First-principles data

crystal & symmetry & theory & Debye temperature Θ$_{D}$ from the average sound velocity [K] \\
\hline
Cs$_{2}$Mg$_{3}$S$_{8}$Zr$_{2}$ & No. 2 & DFT-PBEsol & 228.2 \\